Simulation summary

A neutral Al-on-Nb antisite in MgNbRuAl (F-43m) (32-atom cell) was studied in SCAN (remark: doubtful: the moment doesn't fit the electron count, so bands are partly filled on this k-mesh), where its net spin moment of the cell equals 0.655 μB and its largest spin moment on one atom equals 0.055 μB. Within r2SCAN+SOC, LaZnSi (P-6m2) is found to have a volume of 22.6 Å³ per atom. A neutral Co vacancy in CoAsO4 (Pnc2) (48-atom cell) was studied in r2SCAN, where its net spin moment of the cell equals 3 μB and its largest spin moment on one atom equals 0.558 μB. Within HSE03, RuRhAl12 (Amm2) is found to have a density of states within about 0.4 eV of the Fermi level of 0.272 states/eV per atom. Co substituting for Nb in A15 Nb3Si (Pm-3n) (1 in 24) was studied in SCAN+rVV10, where its substitution energy equals 0.24 eV. Within r2SCAN, the (10-10) Hf2Ni4ZnIn surface (P-3m1) (film thickness 10.8 Å) is found to have a mean distance to the nearest neighbour of 2.446 Å, a distance between the film's outermost nuclei of 9.452 Å and a shortest distance between two atoms of 2.294 Å. Within r2SCAN, a neutral gallium vacancy (site 2 of 4) in ordered Ga0.8Al0.2As0.2Sb0.8 (Cm) (30 atoms per supercell) is found to have a computed widest gap near the Fermi level of 0.477 eV and a computed gap between filled and empty levels of 0.000 eV. the (110) zirconium orthogermanate surface (I41/amd) (film thickness 11.9 Å) was studied in r2SCAN, where its ionization energy equals 8.09 eV. Within HSE06, Ba2SrAu3In9 (Fmm2) (remark: doubtful: it includes the strain energy of another functional's geometry) is found to have an energy of mixing from BaAuIn3 and SrAuIn3 in the I4mm structure of 2.211 meV/atom. Within PET-OMAD-S (machine-learned potential), a neutral silver vacancy (next to 4 Ag, 6 Au and 2 Cu) in Au5Ag6Cu (Immm) (36-atom supercell, elemental reference states) is found to have a formation energy of 0.88 eV. Within HISS+SOC, Cd2SePo (I-42d) is found to have a computed band gap of 0.38 eV. the (101) CsCuF3 surface (P4/mbm) (film thickness 11.7 Å) was studied in PBEsol (remark: doubtful), where its surface energy equals 0.28 J/m².